## CdZnSe2 (space group Pmn21), self-trapped electron
r2SCAN+rVV10 results
remark: no self-trapped carrier was found
E_trap: 0.00 eV